* hydroxylated (-111) surface of monoclinic HfO2 with terminal and bridging OH coverages of 2.3 and 2.3 nm⁻², respectively, reaction [C6H6N]* + Ru(EtCp)2 → EtCp* + [C6H6N]Ru(EtCp) (Ru(EtCp)2 = bis(ethylcyclopentadienyl)ruthenium) at a full inhibitor layer of aniline (bound by aniline + OH* → C6H6N* + H2O; 4.6 per nm²), less one molecule per cell,, supercell area of 1.31 nm²: HSE06-D3(BJ)//r2SCAN+rVV10 (remark: not checked against measurements; from a constrained structure, not a true saddle) transition-state energy (relative to the separated reactants) 5.69 eV, activation barrier (from the adsorbed state) 6.53 eV
* bare TiN(100), reaction [C4H9S]* + MoO2Cl2 → Cl* + [C4H9S]MoO2Cl at a full inhibitor layer of butanethiol (bound by BuSH → C4H9S* + ½ H2; 5.6 per nm²), 1.78 nm² cell: optB88-vdW//r2SCAN+rVV10 (remark: not checked against measurements; other bonds change too; the reference layer relaxed to a lower form) reaction energy (from the separated reactants to the separated products) 1.25 eV
* bare W(110) surface, reaction HfCp(NMe2)3 → C11H22HfN3* + H* (by C-H scission; HfCp(NMe2)3 = (cyclopentadienyl)tris(dimethylamido)hafnium) at a full inhibitor layer of (dimethylamino)dimethyl(octyl)silane (bound by SiMe2(nOct)(NMe2) → SiC11H26N* + CH3*; 1.3 per nm²), less one molecule per cell,, supercell area of 1.48 nm²: r2SCAN+rVV10 (remark: the inhibitors move aside, over an unknown barrier) Bader charge of the reacting C atom at the transition state -0.52 e, Bader charge of the reacting H atom at the transition state -0.10 e
* OH-terminated amorphous SiO2 (4.1 OH nm⁻²), bis(ethylcyclopentadienyl)ruthenium adsorbed on a full inhibitor layer of (tert-butyl)(dimethylamino)dimethylsilane (bound by SiMe2(tBu)(NMe2) + H* → SiC6H15* + C2H7N; 2.1 per nm²), less one molecule per cell,, supercell area of 1.45 nm²: r2SCAN+rVV10 (remark: one patch of a glass that a learned potential made; the slab has a lower form) shortest distance from the molecule's H to an inhibitor's H 1.91 Å, height of the precursor's Ru above the undisturbed layer's top heavy atom -0.9 Å, net Bader charge of the adsorbed molecule 0.01 e
* bare Ru(0001), bis(ethylcyclopentadienyl)ruthenium adsorbed on a full inhibitor layer of p-toluidine (bound by toluidine → C7H8N* + ½ H2; 1.9 per nm²), less one molecule per cell,, 1.57 nm² cell: optB88-vdW//r2SCAN+rVV10 (remark: not checked against measurements) molecular adsorption energy (negative if bound) -1.93 eV
* bare Cu(111) surface, H2O adsorbed on a full inhibitor layer of octylphosphonic acid (bound by OctPO3H2 → PC8H18O3* + ½ H2; 5.4 per nm²), supercell area 1.48 nm², p_gas = 10 Pa: transition-state theory on r2SCAN+rVV10 (remark: this method missed its lab check on layers' densities and losses; includes a rearrangement of the surface) log10 of the equilibrium fractional coverage by the intact molecule, ignoring reactions (250 °C) -10.7